Computed values

rev-vdW-DF2 gives MeSO3H adsorbed on Ru(0001), with a quarter layer of O in hcp hollows (2×2) (non-dissociative adsorption, θ = 0.99 nm⁻²) (remark: at best metastable, as a reacted form is lower in r2SCAN+rVV10) a shortest O-Ru bond length between adsorbate and surface of 2.18 Å.